Simulation summary

With transition-state theory on r2SCAN+rVV10, we obtain for WF6 adsorbed on NH2/NH-terminated amorphous Si3N4 (4.3 NH2/nm², 4.3 NH/nm²) (surface cell area 1.16 nm², p = 10 Pa) (remark: not checked against measurements; one patch of a glass that a learned potential made; the adsorbed molecule has a nearly broken bond; the slab has a lower form) a log10 of the equilibrium fractional coverage by the intact molecule, ignoring reactions (250 °C) of -2.9. With transition-state theory on ωB97M-V//r2SCAN+rVV10, we obtain for Si3H8 adsorbed on methylated amorphous SiO2 as a model for SiOCH, with 2.8 Si–CH3 nm⁻² and 1.4 OH nm⁻² (surface cell area 1.45 nm², p = 10 Pa) (remark: not checked against measurements; one patch of a glass that a learned potential made; the slab may have a lower form) a log10 of the equilibrium fractional coverage by the intact molecule, ignoring reactions (250 °C) of -8.0. With transition-state theory on rev-vdW-DF2//r2SCAN+rVV10, we obtain for RuO4 adsorbed on NH-terminated TiN(111) (a full NH monolayer on the sites of the next N layer) (surface cell area 0.93 nm², p = 10 Pa) (remark: not checked against measurements; a structure isn't fully relaxed; includes a rearrangement of the surface) a log10 of the equilibrium fractional coverage by the intact molecule, ignoring reactions (250 °C) of 0.0. With transition-state theory on rev-vdW-DF2//r2SCAN+rVV10, we obtain for H2O adsorbed on a full inhibitor layer of (dimethylamino)trimethylsilane (bound by SiMe3(NMe2) → SiC5H14N* + ½ H2; 2.0 per nm²) on bare W(110) (1.48 nm² cell, gas at 10 Pa) (remark: r2SCAN+rVV10 missed its lab check on layers' densities and losses) a log10 of the equilibrium fractional coverage by the intact molecule, ignoring reactions (250 °C) of -9.6. Calculations on PCl3 adsorbed on amorphous Al2O3 with 7.2 OH per nm² (1.11 nm² cell, gas at 10 Pa) with transition-state theory on rev-vdW-DF2//r2SCAN+rVV10 (remark: not checked against measurements; includes a surface proton's move; one patch of a glass that a learned potential made; the slab has a lower form) yield a log10 of the equilibrium fractional coverage by the intact molecule, ignoring reactions (250 °C) of -7.3. With transition-state theory on r2SCAN+rVV10, we obtain for tetrakis(ethylmethylamido)hafnium adsorbed on a full inhibitor layer of butylphosphonic acid (bound by BuPO3H2 + OH* → PC4H10O3* + H2O; 3.3 per nm²) on a-HfO2 (6.7 OH/nm²) (surface cell area 1.19 nm², p = 10 Pa) (remark: not checked against measurements; one patch of a glass that a learned potential made; with estimated vibrations) a log10 of the equilibrium fractional coverage by the intact molecule, ignoring reactions (250 °C) of -9.8. With transition-state theory on optB88-vdW//r2SCAN+rVV10, we obtain for octylphosphonic acid adsorbed on bare ruthenium(0001) (surface cell area 1.57 nm², p = 10 Pa) (remark: not checked against measurements; crowded by its periodic images) a log10 of the equilibrium fractional coverage by the intact molecule, ignoring reactions (250 °C) of 0.0. With transition-state theory on r2SCAN+rVV10, we obtain for MoO2Cl2 adsorbed on a full inhibitor layer of acetylacetone (enol) (bound by Hacac → C5H7O2* + ½ H2; 3.3 per nm²), less one molecule per cell, on bare molybdenum(110) (surface cell area 1.54 nm², p = 10 Pa) (remark: not checked against measurements; with estimated vibrations) a log10 of the equilibrium fractional coverage by the intact molecule, ignoring reactions (400 °C) of 0.0.